{"formula": "bare (0001) surface of α-Al₂O₃", "case": "ligand transfer O* + CF4 → O-CF3* + F*, which hands F to a top Al atom (originally bonded to 3 O), surface area of 1.37 nm² per cell", "xc": "transition-state theory on r2SCAN+rVV10", "remark": "not checked against measurements", "log10 of the rate of crossing the barrier in s⁻¹ (from the gas at 1 Torr, per free site, 150 °C)": -13.3, "log10 of the rate of crossing the barrier in s⁻¹ (from the gas at 1 Torr, per free site, 250 °C)": -10.4, "log10 of the rate of crossing the barrier in s⁻¹ (from the gas at 1 Torr, per free site, 350 °C)": -8.3, "log10 of the rate constant of crossing the barrier in s⁻¹ (from the adsorbed state, 150 °C)": -7.7, "log10 of the rate constant of crossing the barrier in s⁻¹ (from the adsorbed state, 250 °C)": -3.9, "log10 of the rate constant of crossing the barrier in s⁻¹ (from the adsorbed state, 350 °C)": -1.2}
{"formula": "otherwise H-passivated 4H-SiC(112̄0)", "case": "reaction PH3(g) → PH2* + H* (dissociative adsorption; PH2 goes to the Si atom and H to the C atom) at two bonded surface atoms (bare Si and bare C), A = 1.07 nm² per surface cell", "xc": "transition-state theory on rev-vdW-DF2//r2SCAN+rVV10", "remark": "r2SCAN+rVV10 missed its lab check on barriers", "log10 of the rate of crossing the barrier in s⁻¹ (from the gas at 1 Torr, per free site, 1100 °C)": 3.6, "log10 of the rate of crossing the barrier in s⁻¹ (from the gas at 1 Torr, per free site, 1350 °C)": 3.6, "log10 of the rate of crossing the barrier in s⁻¹ (from the gas at 1 Torr, per free site, 1600 °C)": 3.6, "log10 of the rate constant of crossing the barrier in s⁻¹ (from the adsorbed state, 1100 °C)": 11.5, "log10 of the rate constant of crossing the barrier in s⁻¹ (from the adsorbed state, 1350 °C)": 11.8, "log10 of the rate constant of crossing the barrier in s⁻¹ (from the adsorbed state, 1600 °C)": 12.0}